| Crystal | Case | Method | Length of the Zn–O bond to the leaving group [Å] | Magnitude of the imaginary frequency ν‡ [cm⁻¹] |
|---|---|---|---|---|
| second transition state in the aqueous cleavage of the Zn-O bond of Zn(OH)(H2O)2-OIn(OH)2(H2O) (a cluster model of an oxide of In, Ga, Zn or Sn, such as IGZO or ITO) by H3PO4 | 3 further explicit waters, etchant at 1 mol/L, a path on which the metal first binds the new group; at this point: Zn-O breaks and H transfer | B3LYP-D4/C-PCM | 2.563 | 79 |